First-principles data

interstitial H at the coincidence interface of Al3Sc(111) with Si-terminated 3C-SiC(111), Γ = 1/1.16 atoms/nm², 4:13 interface supercell, twisted by 13.9°, SiC lattice strained 4.1% and 4.1% by r²SCAN (remark: this method missed its lab check; an idealized interface, with no sites tried inside the SiC; the conductor would break within itself first) → Rice-Wang strengthening energy per solute atom (positive = strengthening, negative = embrittling), solute remaining on the Al$_3$Sc surface -0.28 eV, solute-induced change in the work of separation per unit area, with the solute left on the Al$_3$Sc fracture surface -0.04 J/m2
Cl substituting for Al at the Σ7 (321)[-111] symmetric tilt grain boundary in CsCl-type RuAl, one solute atom per 1.00 nm² by GGA-PBEsol (remark: not checked against measurements) → solute-induced change in the work of separation per solute atom in the Rice-Wang model, lowest-energy site on either fracture surface (negative = embrittling) -3.11 eV
Sc segregated at the Σ5 (310)[001] symmetric tilt grain boundary in bcc Mo, areal solute density 1/0.78 nm⁻² by GGA-PBEsol (remark: only its sign in r2SCAN was checked against measurements) → solute-induced change in the work of separation per solute atom in the Rice-Wang model, lowest-energy site on either fracture surface (negative = embrittling) -1.41 eV
aluminum at the Σ5 (210)[001] symmetric tilt grain boundary in fcc copper, areal solute density 1/0.86 nm⁻² by r²SCAN (remark: only its sign was checked against measurements) → solute-induced change in the work of separation per solute atom in the Rice-Wang model, lowest-energy site on either fracture surface (negative = embrittling) 0.06 eV, change in ideal work of separation per area, solute in its most stable free-surface site on either side 0.01 J/m2
H at the Mo(110)/TiN(111) coincidence interface with Ti-terminated TiN, Γ = 1/0.98 atoms/nm², 14:13 interface supercell, twisted by 0.8°, TiN lattice strained 0.2% and -2.7% by r²SCAN (remark: this method missed its lab check; an idealized interface, with no sites tried inside the TiN) → Rice-Wang ΔW$_{sep}$ per solute, solute retained on the cleaved Mo surface (< 0 embrittling) -0.34 eV, ΔW$_{sep}$ per unit area, solute staying with the Mo slab on separation -0.06 J/m2
interstitial N at the (103)[010] symmetric tilt grain boundary in C11b MoSi2, one solute atom per 0.99 nm² by r²SCAN (remark: not checked against measurements) → solute-induced change in the work of separation per solute atom in the Rice-Wang model, lowest-energy site on either fracture surface (negative = embrittling) -2.75 eV, change in ideal work of separation per area, solute in its most stable free-surface site on either side -0.44 J/m2, fracture-surface segregation energy, lowest over the sites of both surfaces, relative to interstitial solute in bulk MoSi$_2$ (negative = attractive) -4.13 eV
interstitial O at the coincidence interface of B20 CoSi(001) with bcc Ta(110), 1 solute per 1.15 nm², 6:15 surface unit cell match, twist angle 1°, Ta strain 2.7% and -3.2% by r²SCAN (remark: this method missed its lab check; an idealized interface, with no sites tried inside the Ta; may not be fully relaxed; the host has moments that may be an artifact; the interface was relaxed in a higher electronic state; the conductor would break within itself first) → Rice-Wang strengthening energy per solute atom (positive = strengthening, negative = embrittling), solute remaining on the CoSi surface 1.06 eV, solute-induced change in the work of separation per unit area, with the solute left on the CoSi fracture surface 0.15 J/m2
interstitial O at the metastable form of the coincidence interface of Al-terminated θ-CuAl2(001) with Ta-terminated WC-type TaN(0001), one solute atom per 1.08 nm², matched at 3:15 surface cells, rotated by 15°, TaN strained by 0.1% and -3.7% by GGA-PBEsol (remark: the same calculation in r2SCAN missed its lab check; an idealized interface, with no sites tried inside the TaN; the clean interface may be only metastable; the conductor would break within itself first; the fracture surfaces are metastable) → Rice-Wang strengthening energy per solute atom (positive = strengthening, negative = embrittling), solute remaining on the CuAl$_2$ surface -0.43 eV